Crystal  Symmetry  Case  Theory  Result
AuSiP  No. 160  -  r2SCAN+rVV10  magnetic moment 0.00 μB/atom
Hf5Ir13Cu2  P4/mmm  -  DFT-PBE  mass density 18.88 g/cm³; formation energy with respect to competing phases 9 meV per atom; crystal binding energy relative to isolated atoms 7.42 eV/atom; total density of states (TDOS) at E_F 0.62 per eV per atom
Fe2CsF7  No. 26  transition: Néel  r2SCAN linear response, mean field  linear-response MFA antiferromagnetic transition temperature T_N 572 K
Bi4Ni3Th3  No. 220  -  r2SCAN+rVV10  enthalpy of formation -0.74 eV/atom
Nb3NiN2  No. 187  -  DFT-r2SCAN  atomic volume 12.3 Å³/atom
La3Ca2Tl3S8  No. 166  -  DFT-r2SCAN  magnetic moment 0.00 μB/atom
Pd3Os3W2  No. 187  -  DFT-r2SCAN  magnetic moment 0.00 μB/atom
Pt2La3Ge5  No. 63  -  DFT-r2SCAN  mass density 8.64 g/cm³; formation energy with respect to competing phases 15 meV per atom; crystal binding energy relative to isolated atoms 5.28 eV/atom; total density of states (TDOS) at E_F 0.31 per eV per atom
InCs5Te4  No. 82  -  r2SCAN+rVV10  atomic volume 53.5 Å³/atom
ReV2Br8  No. 12  -  r2SCAN+U  calculated direct band gap 0.80 eV
Cu2O5Se  No. 15  -  DFT-r2SCAN  atomic volume 11.6 Å³/atom
Y3RhTe4  R3m  -  r2SCAN+rVV10  magnetic moment 0.00 μB/atom